Computed values

- ZnSiSb2 in I-42d, Al on Zn's site, in the growth that favours it most: r²SCAN+rVV10 with HSE06 band edges formation energy with the Fermi level at midgap 0.80 eV
- Y$_2$MoO$_3$(SeO$_3$)$_3$ in No. 2, yttrium interstitial, in the growth that favours it most: r²SCAN with HSE06 band edges formation energy with the Fermi level at midgap 4.44 eV
- ZnIn$_2$SnO$_6$ in No. 146, diffusion of interstitial zinc, ion charge: 2, path: the easiest: HSE06 on a learned potential's paths migration energy barrier 1.33 eV
- CoSb$_2$O$_3$I$_2$ in No. 2: r²SCAN+U+rVV10 electron affinity E$_{EA}$ of the free-standing monolayer 3.69 eV, monolayer thickness excluding van der Waals radii 6.53 angstrom, interlayer d-spacing of the bulk 8.60 angstrom, closest interlayer contact distance 3.94 angstrom